First-principles data

At the SevenNet-l3i5 (machine-learned potential) level, calcium fluoride (CaF₂) (space group Fm3̄m, No. 225) (+1.12% shear strain between [110] and [001]) shows a strain energy of 0.155 meV per atom and a τ_shear of 0.315 GPa.

At the vdW-DF-cx level, silver thallium titanium sulfide (Ag₃TlTiS₄) (space group P4̄3m, No. 215) shows an enthalpy of formation of -0.58 eV per atom.